Formula; Symmetry; Functional; Mean distance from the Pb site to its 9 nearest neighbours [Å]
Ga2 Ge1 Pb1 Y3; Cm, No. 8; r²SCAN; 3.176